Formula & Space group & Functional & Result \\
\hline
Bi$_2$Cu$_2$InO$_4$S$_2$ & I4/mmm, No. 139 & r2SCAN+rVV10 & magnitude of C$_Q$(S) 6.45 MHz; highest nuclear quadrupole resonance frequency of sulfur 3.23 MHz \\
Sr$_2$RuTaO$_6$ & Fm-3m, No. 225 & r2SCAN meta-GGA & Curie temperature 348 K; mean-field transition temperature T$_{MF}$ 453 K; Curie–Weiss temperature 453 K; magnon bandwidth 327 meV \\
C$_6$H$_8$Br$_2$O$_2$S & P-1, No. 2 & r2SCAN+rVV10 & E(VB) − E(VB−1) 0.01 eV \\
SrPd$_6$Sb$_4$ & P-6m2, No. 187 & r2SCAN meta-GGA & unscreened intraband plasma energy 4.01 eV; lowest unscreened intraband plasma energy over electric-field directions 3.72 eV; energy of the lowest-lying plasmon 14.44 eV; localised surface plasmon Q factor (−ε$_1$/ε$_2$) for 633 nm light 0.53; percentage of solar radiation absorbed by an opaque slab 40 %; light transmittance τ$_v$ of a 10 nm layer 41 % \\